Hf3Co2Zn3 (No. 157) by DFT (PBEsol) → density of states within about 0.4 eV of the Fermi energy 0.671 states/eV per atom
MgYIn (No. 189), Zn_Mg, dopant: Zn, 16.7% by optB88-vdW → density of states within about 0.4 eV of the Fermi energy 0.330 states/eV per atom
V5Al (No. 12) by mBEEF → density of states within about 0.4 eV of the Fermi energy 1.035 states/eV per atom
Sc5SiSe2S2 (C2/m) by MS1 → density of states within about 0.4 eV of the Fermi energy 0.425 states/eV per atom
Ti4WIn3 (No. 123), neutral In_W, calculated in a cell of 32 atoms by v2-sregTM → density of states within about 0.4 eV of the Fermi energy 0.760 states/eV per atom
Ta3WSe8 (No. 8), neutral V_Se (site 4 of 8), calculated in a cell of 36 atoms by mBEEF → density of states within about 0.4 eV of the Fermi energy 0.332 states/eV per atom
D019 Mn3Ga (P63/mmc), Hf substituting for Mn, 1 in 18 by hybrid DFT (HSE06) (remark: not the ground state) → density of states within about 0.4 eV of the Fermi energy 0.397 states/eV per atom, spin polarization around the Fermi energy -38.65 %, total spin magnetic moment of the cell 71.11 Bohr magnetons, maximum spin magnetic moment on a single atom 4.397 Bohr magnetons
Ba3ScPb2O9 (No. 164), neutral V_Pb, calculated in a cell of 30 atoms by AM05 (remark: doubtful: the cell, or its vacuum, may be too small for this result) → density of states within about 0.4 eV of the Fermi energy 0.581 states/eV per atom
RbO8 (C2/m), neutral Rb vacancy, 36-atom cell by DFT (r2SCAN) (remark: doubtful: the average over energy may be far from the value at the Fermi level itself, and can even change the other way) → density of states within about 0.4 eV of the Fermi energy 0.309 states/eV per atom
BaMgIn2Ga2 (No. 164) by TPSS → density of states within about 0.4 eV of the Fermi energy 0.493 states/eV per atom
Ni3Ti-type TiPd3 by hybrid DFT (HSE06) → density of states within about 0.4 eV of the Fermi energy 0.255 states/eV per atom
Ca2Rh3Ni (R-3m), Mn substituting for Ni, 1 in 4 by BEEF-vdW → density of states within about 0.4 eV of the Fermi energy 0.889 states/eV per atom, spin polarization around the Fermi energy 2.60 %, total spin magnetic moment of the cell 2.675 Bohr magnetons, maximum spin magnetic moment on a single atom 3.149 Bohr magnetons
MgZr3N4 (No. 139) by BEEF-vdW → density of states within about 0.4 eV of the Fermi energy 0.223 states/eV per atom
NaIrPb2O6 (No. 146), neutral V_Na, calculated in a cell of 40 atoms by DFT (PBEsol) → density of states within about 0.4 eV of the Fermi energy 0.405 states/eV per atom
Y3Pd8Cu (Cm), neutral Pd vacancy (site 2 of 4), 36-atom cell by r2SCAN+SOC → density of states within about 0.4 eV of the Fermi energy 0.451 states/eV per atom
HfFeB4 (No. 65), neutral C_i, calculated in a cell of 24 atoms by hybrid DFT (HSE06) → density of states within about 0.4 eV of the Fermi energy 0.240 states/eV per atom
WTi7Si5Ge3 (No. 6), neutral V_Ge (next to 2 Ge, 2 Si, 7 Ti and 1 W), calculated in a cell of 32 atoms by DFT (LDA) → density of states within about 0.4 eV of the Fermi energy 0.731 states/eV per atom
Sr2Ir3PtGa4 (P-4m2) by hybrid DFT (HSE06) → density of states within about 0.4 eV of the Fermi energy 0.295 states/eV per atom
Mn2Pd3Ag6 (No. 12) by WC → density of states within about 0.4 eV of the Fermi energy 0.387 states/eV per atom, spin polarization around the Fermi energy -27.31 %, maximum spin magnetic moment on a single atom 4.159 Bohr magnetons
Mg3Sc4Rh (No. 123), neutral V_Sc (12-fold site), calculated in a cell of 32 atoms by MS0 → density of states within about 0.4 eV of the Fermi energy 0.797 states/eV per atom
ZrReSe4, In_Re in a sheet, substitution level 1/6 by DFT (PBEsol) → density of states within about 0.4 eV of the Fermi energy 0.432 states/eV per atom
Mg12In3Ga (P4/mmm) by r2SCAN+SOC (remark: doubtful) → density of states within about 0.4 eV of the Fermi energy 0.350 states/eV per atom
Hf5Si3 (No. 162) by HSEsol → density of states within about 0.4 eV of the Fermi energy 0.353 states/eV per atom
Y5Bi4Te (I4/m), neutral Y-on-Bi antisite, 30-atom cell by EV93 → density of states within about 0.4 eV of the Fermi energy 0.473 states/eV per atom